First-principles data

At the hybrid DFT (HSE06) level, Mn2FeAl in P4/mmm, no. 123 (remark: doubtful: it relaxed to a cell whose proportions differ from the given one's by over 8%) shows a computed band gap of 0.00 eV. According to mBEEF, VTiSi in P4/nmm, no. 129 (constrained to the ZrTiSi lattice) has a computed band gap of 0.00 eV. At the hybrid DFT (HSE06) level, YSi2 in P6/mmm, no. 191 ([0001]–[1-100] shear strain: +3.6%) shows a computed band gap of 0.00 eV. In the lab, unstrained YSi2 (phase not stated) shows a band gap of 0 eV (metallic, no gap). At the optB88-vdW level, Sr2LaNbO6 in Fm-3m, no. 225 shows a computed band gap of 3.00 eV. At the hybrid DFT (HSE06) level, Ag2CdSiS2Te2 in Fmm2, no. 42 shows a computed band gap of 0.88 eV. According to HSE06+D3(BJ), CuAlCOCl4 in P-1, no. 2 (uniaxially strained by +1% along [100], zero transverse strain) (remark: doubtful: the cell may not be fully relaxed) has a computed band gap of 5.55 eV. At the DFT (r2SCAN) level, MgLa2TiO6 in C2/m shows a computed band gap of 3.71 eV. According to SCAN+rVV10, Mg2Y in I4/mmm, no. 139 has a computed band gap of 0.00 eV. At the hybrid DFT (HSE06) level, C11b MoGe2 (uniaxially strained by -3.6% along [100], zero transverse strain) shows a computed band gap of 0.00 eV. In experiments on unstrained MoGe2 (phase not stated), the band gap is 0 eV (metallic, no gap). At the DFT (PBEsol) level, B7N5P2 in I-4m2, no. 119 (at p = 10 GPa) shows a computed band gap of 0.34 eV. At the hybrid DFT (HSE06) level, WAlO4 in Cmmm, no. 65 (uniaxial strain ε = -3% along [001]) shows a computed band gap of 0.00 eV. According to DFT (LDA), GeAsSe in Pnna, no. 52 (uniaxial strain ε = +0.75% along [010]) has a computed band gap of 1.45 eV. According to HISS+SOC, SrLaBiS in R3m, no. 160 has a computed band gap of 0.00 eV. At the r²SCANh level, BaAgO2 in C2/m (on the lattice of SrAgO2) shows a computed band gap of 1.60 eV. According to HSE06+D3(BJ), HfCl3Br in Pmn21 has a computed band gap of 5.65 eV. At the M06-SX level, O1-NiO2 in P-3m1 (-1.6% uniaxial strain along [1-100]) shows a computed band gap of 3.15 eV.